Formula & Space group & Case & Method & ¹⁷O isotropic hyperfine coupling constant [MHz] & Anisotropic ¹⁷O hyperfine coupling constant b (A∥ = a + 2b) [MHz] & ¹⁷O quadrupole coupling constant [MHz] & Voronoi atomic spin population ρ [electrons] \\
\hline
α-Al$_2$O$_3$ & R$\bar{3}$c & substitutional Cl on the O site adjacent to substitutional Si on the Al site, charge -1, spin 1/2, about C1 symmetry, nucleus: O with 4 Al at 1.87 to 1.98 Å, 2.72 Å from the atom with the most spin & DD-PBE0 on HSE06 geometries & -23.2 & -2.91 & 2.62 & 0.021 \\